Computed values

gaseous AlMe2(AsH3)⁻, singlet, in loosely held pieces, anion of: (arsine)dimethylaluminium / ωB97X-D3(BJ) / shortest Al-C distance 2.043 Å / Al-As distance 4.719 Å